Compound, Symmetry, System, Method, Remark, Result, experiment
HfTiS₆, -, 2D slab, r2SCAN meta-GGA, doubtful, E_vac − E_CBM 5.19 eV, -
trigonal Ga₄Te₃S, P3m1, "(0001) biaxial strain, ε∥ = -3%, ε⊥ = 0", PBE+D3(BJ), -, strain-induced change in total energy 17.01 meV/atom; ⟨σ∥⟩ (tension positive) -3.352 GPa, -
monoclinic In₄Al₂As₃Sb₃, Cm, -, r2SCAN meta-GGA, -, E_form -0.30 eV per atom, -
hexagonal HfSiC₂, P6₃mc, under biaxial strain of +0.5% in the (0001) plane, GGA-PBE, without LO-TO splitting, top zone-centre optical mode 797 1/cm, -
trigonal CdZnTe₂, P3m1, under biaxial strain of -0.8% in the (0001) plane, PET-OMat-S (machine-learned potential), -, volume per atom 32.5 Å3/atom, -
orthorhombic ZrHfN₂, Pmmn, -1.5% [010] uniaxial strain, GGA-PBE, -, average DOS within approximately ±0.2 eV of the Fermi level 0.259 states/eV per atom; strain-induced change in total energy 4.264 meV/atom; uniaxial stress (tension positive) -7.552 GPa, -
monoclinic SnSiO₄, P2, +1.5% [100] uniaxial strain, rigid-ion Morse (force field), -, strain-induced change in total energy 0.613 meV/atom; uniaxial stress (tension positive) 0.906 GPa, -
trigonal Cd₂STe, P3m1, -, GGA-PBEsol, -, volume per atom 29.3 Å3/atom, -
In2NP, P3m1, +3% shear strain between [1-100] and [0001], GGA-PBE, -, lowest optical phonon frequency at Γ (imaginary shown as negative) 59.92 1/cm, -
monoclinic In₂Sb₂Se₃Te₃, Cm, -, PBE+D3(BJ), -, theoretical lowest direct band-gap energy E_dir 0.285 eV, -
hexagonal Ga₂H₃P₃O₉, P6₃/m, -, r2SCAN0, -, theoretical band gap 8.32 eV, -
tetragonal MnFePd₆, P4/mmm, lattice parameters set to MnFeNi₆ values, PW91, -, net spin moment 1.00 μ_B/atom, -
orthorhombic Hf₂Ti₃SiCN₃, Imm2, -, PET-MAD-S 1.6 (machine-learned potential), without LO-TO splitting, top zone-centre optical mode 642 1/cm, -
hexagonal MoCrS₄, P6̄m2, -, GGA-PBE, doubtful: the gap is so narrow that the bands may be inverted, hole effective mass (harmonic mean over directions) 1.089 m0, -
trigonal HfPd₂Te₄Se₂, P3m1, -, MACE-MPA-0 (machine-learned potential), doubtful: it includes the strain energy of another functional's geometry, E_form -0.46 eV per atom, -
FeSn2, Fmmm, +2% uniaxial strain along [001], GGA-PBE, -, lattice parameter a 5.437 Å; unit-cell parameter b 9.234 Å; lattice parameter c 9.256 Å; ρ 8.383 g cm⁻³; mean distance to the closest neighbouring atom 2.773 Å; shortest Sn–X distance (X in the first shell) 2.799 Å, -
CaH₄MgO₄, -, 2D slab, optB88-vdW, -, valence band maximum below the vacuum level 4.98 eV, -
monoclinic V₂CrTa₃C₆, C2/m, -, PET-OMat-S (machine-learned potential), -, compression modulus 262 GPa, -
cubic KNbO₃, -, under biaxial strain of -2% in the (001) plane, LAK, -, strain-induced change in total energy 16.72 meV/atom; ⟨σ∥⟩ (tension positive) -10.20 GPa, -
hexagonal BaTiO₃, P6₃/mmc, -, GGA-PBEsol, -, E_form -3.19 eV per atom, "BaTiO3 (P4mm): formation enthalpy = -1659.8 kJ/mol, or -3.4405 eV/atom (298 K)"
orthorhombic W₃Ge₂Si₄, Fmm2, under biaxial strain of +1.6% in the (010) plane, GGA-PBEsol, -, volume per atom 14.3 Å3/atom, -
tetragonal W₂CoAl₅, P4/mmm, -, DFT-LDA, -, net spin moment 0.19 μ_B/atom, -
trigonal WMoSe₃Te, P3m1, -, SCAN, doubtful: it includes the strain energy of another functional's geometry, E_form -0.45 eV per atom, -
trigonal Al₄SeS₃, P3m1, -, r2SCAN+D3(BJ), doubtful: it includes the strain energy of another functional's geometry, E_form -0.99 eV per atom, -